Simulation summary

polar Pca2₁ phase of HfO2 with 12.5 cat.% La and compensating vacancies on 3.12% of O sites, (001)-oriented film, ε = -2% (biaxial), one Hf28La4O62 special quasirandom structure, monodomain, x1 along the long cell axis, x3 along P referenced to fluorite by DFT-r2SCAN (remark: not checked against measurements; the polar phase is strongly distorted) → piezoelectric charge constant d33,f of a clamped film, perpendicular to the film plane 0.34 pm/V
α-AlF3(01-12) at its fivefold-coordinated site, reaction Al* + 3 F* + 3 H2(g) → Al vacancy + AlH3(g) + 3 HF(g) at a top Al atom (originally bonded to 5 F), surface unit cell of 1.92 nm² by HSE06-D3(BJ)//r2SCAN+rVV10 (remark: r2SCAN+rVV10 missed its lab check on which materials etch) → total reaction energy per atom removed 10.05 eV
InGaZnO4 (amorphous, low density, 5.24 g/cm³), In atom (with a share of the trapped electrons; neighbours O at 2.13, 2.15 and 2.17 Å; nearest metal Zn at 2.71 Å; 2.02 Å from the defect) at an O vacancy holding one H (charge -1; as H on metal; the missing O was bonded to 2 In, 1 Ga and 1 Zn; nearest metals Zn at 1.8 Å, Ga at 1.9 Å, In at 2.0 Å, In at 2.6 Å and In at 3.8 Å) by r2SCAN ΔSCF (remark: not checked against measurements; a learned potential made the glass; it may ionize in a larger cell; metals trap two of the electrons, and in HSE06 such forms are almost never as stable as charge +1; without the cell's charged background, about 0.2 eV higher per unit of positive charge) → ΔEB(In 3d) with respect to the pristine-film In average -0.75 eV
pseudomorphic Co on Al(110) by r2SCAN+rVV10 (remark: this method missed its lab check on wetting; two layers have merged into one denser, buckled layer; a form with a torn or sheared substrate is lower; the reference is hcp Co, though this method puts fcc lower) → formation energy per atom of monolayer 3 relative to the unstrained bulk metal -0.29 eV, energy to add 3 monolayers together from the unstrained bulk metal, per cell with one atom in each 0.59 eV
exchange reaction MoCl5(g) + AlH3(g) → MoHCl4(g) + AlH2Cl(g) by PBE0-D3(BJ)//ωB97X-D3(BJ) (remark: not checked against measurements) → ΔH of reaction at 298 K -105.3 kJ/mol
gas-phase reaction e + MnF3 → MnF2 + F⁺ + 2e by r2SCAN-D4//ωB97X-D3(BJ) (remark: not checked against measurements) → thermodynamic threshold energy at 0 K 21.13 eV
gaseous MoCp(CO)2, name: dicarbonyl(cyclopentadienyl)molybdenum by B2GP-PLYP-D3(BJ)//ωB97X-D3(BJ) (remark: not checked against measurements; spin-contaminated) → VDE of the anion 2.16 eV
rutile TiO2 supercell (12 formula units) containing 1 oxygen vacancy and 1 Ba substituting for Ti, most stable configuration found, cell and ions fully relaxed, P1 symmetry, ideal rutile axes (a ≤ b) by DFT (LDA) (remark: the same calculation in PBEsol on the r2SCAN+rVV10 structure missed its lab check; the rutile cell is probably only metastable; the rutile cell is partly reconstructed; the rutile cell can't hold a distortion that may lower it) → optical relative permittivity parallel to a 6.34, ε∞ along b 6.48, clamped-ion dielectric constant in the c direction 7.38
OH-covered wurtzite CoO(0001) (5.7 bridging OH/nm²) as a model for the native oxide on Co, reaction HfCl4 → HfCl3* + Cl*, 1.40 nm² surface unit cell by r2SCAN+rVV10 → Hf–O separation at the saddle point for the bond that forms 2.01 angstrom, Cl–Co separation at the saddle point for the bond that forms 2.25 angstrom, Hf–Cl separation at the saddle point for the bond that breaks 3.39 angstrom, lower bound on the imaginary frequency along the reaction coordinate at the transition state 52 1/cm, zero-point correction to the TS energy referenced to the separated reactants 0.02 eV
organosilicate glass (SiCOH) with one methyl group to each Si (modelled as Si22C22O33H66), reaction Si-O + H2 → Si-H + H-O of one molecule with one Si-O bond, at one 1.64 Å bond picked for a low transition state, with the attacked Si bonded to 2 O and 2 C, and the leaving O to 2 Si at an angle of 137° to the bond, at the transition state by r2SCAN+rVV10 (remark: the glass is a bond-switching model) → imaginary frequency (rest of the glass fixed) 669 1/cm, leaving-group distance d(Si–O_lg) at the attacked Si 1.86 angstrom, Si···H separation of the attacked centre and the guest molecule's attacking atom 1.72 angstrom, distance between the attacking H of the molecule and the transferred H 1.28 angstrom, distance between the leaving O and the transferred H 1.06 angstrom
hexagonal TaSi2 (space group P6_222), Si-rich by 0.2 at.% by PBEsol + dilute-defect thermodynamics (remark: the same calculation in r2SCAN missed its lab check on diffusion in compounds; a lower path may exist) → effective activation energy for Ta-vacancy-mediated diffusion in the basal plane at 300 °C (formation + migration) 5.28 eV, Arrhenius activation energy of D⊥c for the Si antisite-vacancy pair at 300 °C, including defect formation and migration 4.91 eV, effective activation energy for divacancy-mediated diffusion in the basal plane at 300 °C (formation + migration) 5.93 eV, effective activation energy of diffusion perpendicular to the c axis at 300 °C, Ta interstitial mechanism, formation and migration included 9.72 eV
a single Mo adatom on one layer of pseudomorphic Nb on Ta(110) by DFT-PBEsol (remark: the same calculation in r2SCAN+rVV10 missed its lab check on metal adatoms; the added element's arrangement is assumed) → ΔE_ads from the free atom (negative = exothermic) -5.386 eV
isolated slab with 6 metal-atom layers built from bulk ferroelectric Pca21 ZrO2 in the (001) orientation, polar c direction, ε∥ = +1.5% (biaxial), each 27 Å² cell carrying 1 extra OH⁻ on its positive surface and 1 extra H⁺ on its negative surface by HSE06 on r2SCAN+rVV10 geometries (remark: not checked against measurements; sensitive to the arrangement of H; the k-mesh can miss a band edge) → electron affinity E_vac − EC (bulk EC, surface with positive bound polarization charge) 2.03 eV, bulk-referenced electron affinity (negative polarization face) 1.77 eV
pristine β-Si3N4(0001), surface Si atom (bonded to 3 N, and to Cl of the adsorbate; 0.2 Å below the adsorbate-free surface's top heavy atom) beside the adsorbed product of the step HfCl3* → HfCl2* + Cl* (earlier: HfCl4 dissociates at its bond to Cl), adsorbate coverage of 0.67 per nm² by PBEsol ΔSCF on r2SCAN+rVV10 geometries (remark: its lab check passed, but had no case like this; the surface is metastable, as it has a lower form; the product may have lower forms) → Si 2p3/2 binding energy (referenced to the vacuum level of the adsorbate-free surface, calibrated to one measured line) 106.19 eV, XPS chemical shift of Si 2p3/2 from the substrate component -0.54 eV
wurtzite Al0.67Sc0.33N with Si on 12.5% of the cation sites and compensating vacancies on 4.17% of the cation sites, stress-free, one quasi-random Al24Sc16Si6N48 cell by r2SCAN+rVV10 → mass density 3.363 g/cm^3, effective polar phonon frequency perpendicular to the c axis 600 1/cm, effective IR-active phonon frequency for E ∥ c 502 1/cm
gas-phase reaction C2H2 → CHC + H by a collision-limit estimate on ωB97M(2)//PBE0-D3(BJ) with Lindemann falloff (remark: not checked against measurements) → log k upper limit (base 10, k in s⁻¹) at 300 °C and 100 Pa N2 -38.1
bare Si0.5Ge0.5(100), with buckled dimers (p(2×2)), GeH4 adsorbed, 1.22 nm² cell by r2SCAN+rVV10 (remark: one random arrangement of the alloy) → shortest hydrogen–silicon distance, from the molecule to the surface 1.77 angstrom, maximum fractional increase in the molecule's Ge-H bond length upon adsorption 7 %
the reactant complex of the gas-phase reaction Al(CH3CH(CH3)O)(CH3)2 + Si(OCH3)(OSiH3)3 → Al(CH3O)(CH3)2 + Si(OSiH3)3(OCH(CH3)2), singlet; second reactant: a molecular model of a methoxy group; surface modeled: silica by ωB97X-D3(BJ) → distance between the Al and O atoms whose bond is broken in the reaction 1.76 angstrom, MBO of the Al–O bond that breaks in the reaction 0.84, distance between the Si and O atoms whose bond is broken in the reaction 1.68 angstrom, MBO of the Si–O bond that breaks in the reaction 0.95, Al-O bond distance (bond that forms during the reaction) 1.95 angstrom, Al-O MBO (bond formed on reaction) 0.45
gas-phase reaction PbH2 → Pb + H2 by PBE0-D3(BJ) → absolute value of the TS imaginary frequency 1787 1/cm, r‡(Pb···H), breaking 1.933 angstrom, TS H-H distance (new bond) 1.181 angstrom
gaseous Mo(O)H⁻, quintet, anion of: hydridooxomolybdenum by r2SCAN-D4//ωB97X-D3(BJ) (remark: a ground state's spin is unsure) → triplet–quintet electronic energy gap, E(triplet) − E(quintet) 0.25 eV
Si(CH3)(CHCH2)* → SiCH3* + CH2CH* on Al-terminated θ-CuAl2(001) by rev-vdW-DF2 (remark: not checked against measurements) → reaction energy with each species adsorbed separately -0.21 eV
neutral W atom interacting with a neutral Ir atom in vacuum, lowest state found, referenced to the free atoms by scalar-relativistic LDA (remark: not checked against measurements) → interaction energy ΔE_int at 0.45 Å 7489.4 eV, interaction energy ΔE_int at 0.5 Å 5263.6 eV, interaction energy ΔE_int at 0.6 Å 2652.3 eV, interaction energy ΔE_int at 0.7 Å 1441.3 eV, interaction energy ΔE_int at 0.8 Å 816.8 eV, interaction energy ΔE_int at 0.9 Å 474.6 eV
ligand dissociation (Al(N(CH3)2)3Br* → Al(N(CH3)2)2Br* + N(CH3)2*) on the Al/Sc termination of Al3Sc(111) by rev-vdW-DF2 (remark: this method missed its lab check) → reaction barrier measured from the adsorbed reactant 0.63 eV
hydroxylated hexagonal La2O3(0001), with 10.0 OH per nm², reaction aniline → NHPh* + H* (by N-H scission), 1.20 nm² cell by r2SCAN+rVV10 (remark: the slab has a lower form; the surface has many forms, and lower ones may exist) → Bader net atomic charge of the reacting La at the saddle point 2.13 e, Bader net atomic charge of the reacting O at the saddle point -1.32 e, Bader net atomic charge of the reacting N at the saddle point -1.29 e, Bader net atomic charge of the reacting H at the saddle point 0.61 e
unsupported (101) nanosheet comprising 6 cationic layers of t-HfO2 (P42/nmc), indexed on a 3.6 × 3.6 × 5.2 Å cell, bare, doped with 2 N for O and 1 O vacancy per 45 Å² cell, dopants in the outermost cation layer by LDA on r2SCAN+rVV10 geometries (remark: not checked against measurements; the doped film is only metastable) → N solution energy E_sol (NH3 as source, H2O as by-product) 2.675 eV per N, change in vacuum-level discontinuity on dopant incorporation (surface near the dopants minus remote surface) 0.24 eV
4H-SiC (space group P63mc), N on C's site next to interstitial F, 4H polytype, charge +1, spin 1/2, on the quasi-cubic site of C, about Cs symmetry, nucleus: Si with 1 N at 1.79 Å and 3 C at 1.86 to 1.88 Å, 1.79 Å from the atom with the most spin, mean of 2 alike by r2SCAN on HSE06 geometries (remark: this charge is never the stable one; the isotropic part lacks core polarization) → isotropic hyperfine constant a(²⁹Si) 9.88 MHz, anisotropic part b of the silicon-29 hyperfine interaction (where A∥ = a + 2b) -0.94 MHz
W2N (space group I41/amd), Ti migration by the interstitial mechanism by optB86b-vdW on r2SCAN geometries (remark: not checked against measurements; the host's order may not be its lowest; a lower, disordered structure isn't counted) → Em along [100] 1.34 eV, migration energy for three-dimensional diffusion 1.61 eV, highest saddle-point energy along the Ti diffusion path relative to bulk Ti 6.34 eV
fcc-Cu(111)/rs-TaN(111)/fcc-Cu(111) with an Ta-terminated, 7-atomic-layer TaN film, bottom-to-top order, 13:9:13 commensurate interface supercell (surface cells per layer), max. strain 1.5%, layer-to-layer twist of close-packed rows 14°, then 14°, top and bottom electrodes aligned by LAK + Landauer transport (remark: the same calculation in r2SCAN missed its lab check on sharp joins of pure metals; an idealized interface) → resistance-area product 2.22 fΩ m², R̄ 71.2 %, ballistic Landauer conductance per unit area 0.3206 ×10¹⁵ S/m²
CHNH2(ads) → NH2(ads) + CH(ads) on mixed-terminated (Al/Rh) RhAl(110) by RPBE//rev-vdW-DF2 (remark: not checked against measurements) → reaction energy with each species adsorbed separately 0.36 eV
gaseous SeO2F, name: fluorodioxoselenium by r2SCAN-D4//ωB97X-D3(BJ) (remark: this method's mean absolute error is over its lab check's limit) → EA_adiab 4.11 eV
Ga-Zn-O in the amorphous phase (Ga:Zn at. ratio 5:1), O atom (neighbours Ga at 1.85 Å (which has 4 O), Ga at 1.96 Å (4 O), Zn at 2.01 Å (4 O), Ga at 2.25 Å (5 O); 3.12 Å from the defect) at an O vacancy (charge +2; the missing O was bonded to 1 Ga and 2 Zn; nearest metals Ga at 2.3 Å, Zn at 2.9 Å, Ga at 2.9 Å, Zn at 2.9 Å and Ga at 3.3 Å) by r2SCAN ΔSCF (remark: not checked against measurements; a learned potential made the glass; without the cell's charged background, about 0.2 eV higher per unit of positive charge) → ΔEB(O 1s) with respect to the pristine-film O average 0.77 eV
wurtzite ZnO doped with 8.33% Sr on the cation sites, stress-free, one Zn44Sr4O48 SQS, homogeneous ferroelectric reversal along the path through the layered-hexagonal nonpolar reference by r2SCAN+rVV10 (remark: not checked against measurements) → ferroelectric switching barrier 118.3 meV per formula unit, E_reversed − E_initial (dopants fixed in place) 0.4 meV per formula unit, Psp (half the switching charge along c) 80.3 μC/cm²